- Mg$_{30}$NbO$_{32}$V (space group P4/mmm, no. 123): r2SCAN+U magnetic moment 0.00 μB per atom